DD-PBE0 gives Si self-diffusion along the Σ11 (113)[1-10] symmetric tilt grain boundary in diamond-cubic Si (charge state q = 0) (remark: not checked against measurements; not relaxed in its magnetic state) a change in diffusion activation energy from bulk to boundary (direction of lowest activation energy) of -1.40 eV. GGA-PBEsol gives grain boundary diffusion of Zn along the Σ3(112)[11̄0] symmetric tilt boundary of fcc Rh (remark: the same calculation in r2SCAN missed its lab check; may depend on the cell's width) a change in diffusion activation energy from bulk to boundary (direction of lowest activation energy) of -1.17 eV and an activation enthalpy of s·δ·Dgb relative to volume diffusion, lowest-energy direction of -1.30 eV. GGA-PBEsol predicts that grain boundary diffusion of Si along the Σ3(112)[11̄0] symmetric tilt boundary of fcc Ir (remark: the same calculation in r2SCAN missed its lab check; may depend on the cell's width) has a change in diffusion activation energy from bulk to boundary (direction of lowest activation energy) of -1.11 eV and an activation enthalpy of s·δ·Dgb relative to volume diffusion, lowest-energy direction of -1.61 eV. RPBE gives Co diffusion along the Σ17 (410)[001] symmetric tilt grain boundary in fcc Cu (remark: the same calculation in r2SCAN missed its lab check; may depend on the cell's width) a change in diffusion activation energy from bulk to boundary (direction of lowest activation energy) of -1.38 eV and an activation enthalpy of s·δ·Dgb relative to volume diffusion, lowest-energy direction of -1.38 eV.